Formula; Space group; System; Method; Remark; Result
Hf-Pd-Zn compound HfPdZn2; F-43m; -; HSE12; without LO-TO splitting; highest optical phonon frequency at Γ 184 cm⁻¹
ordered RbCl0.25Br0.75; Pm-3m; [110] axis strained uniaxially by -1.2%; GGA-PBEsol; without LO-TO splitting; highest optical phonon frequency at Γ 98 cm⁻¹
Mg2Zn2STe3; Pmm2; [100] axis strained uniaxially by +2%; r2SCAN meta-GGA; -; V/N 28.6 Å3/atom
ordered Ga0.8Al0.2P; I-4; -; DFT-LDA; -; enthalpy of formation -0.45 eV atom⁻¹
ordered Hf0.25Ti0.75Ir; Imm2; -; r2SCAN meta-GGA; -; enthalpy of formation -0.94 eV atom⁻¹
rubidium potassium iridium oxide (Rb2KIrO6); Fm-3m; -; DFT-LDA; -; enthalpy of formation -1.28 eV atom⁻¹
Ni2AuPb; P4/mmm; -; RPA@r²SCAN; -; enthalpy of formation 0.12 eV atom⁻¹
zirconium titanium tin silicide (Zr3Ti3Sn2Si); P-62m; -; GGA-PBEsol; -; frequency of the lowest Γ-point optical mode (negative values denote imaginary frequencies) 113.0 cm⁻¹
Ga2AlAs3; I-4m2; -1% biaxial strain in the (001) plane; PBEsol+D3(BJ); -; "elastic strain energy 1.658 meV per atom; direction-averaged in-plane stress σ_ip (positive for tension) -1.175 GPa"
Sc-Rh-Cu compound ScRh2Cu; P4/mmm; -; GGA-PBEsol; -; V/N 14.1 Å3/atom
molybdenum nitride (Mo4N3); R-3m; -; HSE06 hybrid DFT; -; calculated energy gap 0.00 eV
cadmium scandium bismuth oxide (Cd2ScBiO6); R3; -; PBE0+SOC; -; V/N 12.8 Å3/atom
BaHfN2; P4/nmm; -; PET-MAD-S 1.6 (machine-learned potential); -; enthalpy of formation -1.62 eV atom⁻¹
CdHg3Se3Te; R3m; -; r2SCAN meta-GGA; -; "unit cell dimension a 8.863 angstrom; c-axis length 10.88 angstrom; ρ 7.261 g/cc; mean nearest-neighbor separation 2.688 angstrom; average distance d_avg from Se to the 4 nearest atoms 2.689 angstrom"
HgZnSSe; R3m; -0.5% biaxial strain in the (0001) plane; Stillinger-Weber (force field); without LO-TO splitting; highest optical phonon frequency at Γ 426 cm⁻¹
scandium hafnium telluride (Sc2HfTe4); Cmmm; biaxially strained by +1% in the (001) plane; WC; -; electronic density of states near the Fermi level (within about 0.2 eV) 0.626 states/eV per atom